Sr2Si2Se5 (P21/c, No. 14), Sr vacancy, 4e (0.02, 0.16, 0.47) | r2SCAN+rVV10 with HSE06 band edges (remark: further charges may be stable) | unpaired electron number in the q = +2 state 0.00 | unpaired electron number in the q = +1 state 1 | unpaired electron number in the q = 0 state 0.00 | unpaired electron number in the q = -2 state 0.00
2H-molybdenum disulfide (P63/mmc, No. 194), interstitial Co atom | r2SCAN+rVV10 with HSE06 band edges | unpaired electron number in the q = +1 state 2 | unpaired electron number in the q = 0 state 1 | unpaired electron number in the q = -1 state 0.00
kesterite Ag2ZnGeS4 (I-4), Li on Zn's site | r2SCAN with HSE06 band edges | unpaired electron number in the q = 0 state 1 | unpaired electron number in the q = -1 state 0.00
CsLiHgTe2 (I-4m2, No. 119), Fe atom occupying a Li lattice site | r2SCAN+rVV10 with HSE06 band edges (remark: further charges may be stable) | unpaired electron number in the q = +2 state 5 | unpaired electron number in the q = +1 state 4 | unpaired electron number in the q = 0 state 3
r-boron monosulfide, interstitial H atom | r2SCAN+rVV10 with HSE06 band edges | unpaired electron number in the q = +1 state 0.00 | unpaired electron number in the q = 0 state 1 | unpaired electron number in the q = -1 state 0.00
perovskite potassium magnesium fluoride, vanadium atom occupying a Mg lattice site | r2SCAN with HSE06 band edges | unpaired electron number in the q = +3 state 0.00 | unpaired electron number in the q = +2 state 1 | unpaired electron number in the q = +1 state 2 | unpaired electron number in the q = 0 state 3
hexagonal lithium phosphide, C atom occupying a P lattice site | r2SCAN with HSE06 band edges | unpaired electron number in the q = +1 state 2 | unpaired electron number in the q = 0 state 1 | unpaired electron number in the q = -1 state 0.00
CaZr2F10 (C2/c), F vacancy, site 4e at 0 0.32 0.25 | r2SCAN with HSE06 band edges | unpaired electron number in the q = +1 state 0.00 | unpaired electron number in the q = 0 state 1 | unpaired electron number in the q = -1 state 0.00
NaCdAs (Pnma, No. 62), C atom occupying an As lattice site | r2SCAN with HSE06 band edges | unpaired electron number in the q = 0 state 1 | unpaired electron number in the q = -1 state 0.00
AgAlP2S6 (Fdd2), As on S's site, site 16b at 0.01 0.28 0.84 | r2SCAN with HSE06 band edges | unpaired electron number in the q = +1 state 0.00 | unpaired electron number in the q = 0 state 1 | unpaired electron number in the q = -1 state 0.00
InAlSb2 (R3m), Sn on In's site | r2SCAN+rVV10 with HSE06 band edges (remark: further charges may be stable) | unpaired electron number in the q = +1 state 0.00 | unpaired electron number in the q = 0 state 1
chalcopyrite zinc tin phosphide, Sn self-interstitial | r2SCAN with HSE06 band edges | unpaired electron number in the q = +4 state 0.00 | unpaired electron number in the q = +3 state 1 | unpaired electron number in the q = +2 state 0.00 | unpaired electron number in the q = 0 state 0.00
HgP2 (P43212, No. 96), Hg vacancy | r2SCAN with HSE06 band edges (remark: further charges may be stable) | unpaired electron number in the q = 0 state 0.00 | unpaired electron number in the q = -1 state 1 | unpaired electron number in the q = -2 state 0.00
Ca2HfO4 (Pbam, No. 55), Li atom occupying a Ca lattice site | r2SCAN with HSE06 band edges | unpaired electron number in the q = +1 state 0.00 | unpaired electron number in the q = 0 state 1 | unpaired electron number in the q = -1 state 0.00
galena (lead sulfide), Fe atom occupying a Pb lattice site | r2SCAN+rVV10 with HSE06 band edges | unpaired electron number in the q = +1 state 5 | unpaired electron number in the q = 0 state 4
manganese tetraphosphide (Cc, No. 9), N atom occupying a P lattice site, 4a (0.29, 0.06, 0.52) | r2SCAN with HSE06 band edges | unpaired electron number in the q = 0 state 0.00 | unpaired electron number in the q = -1 state 1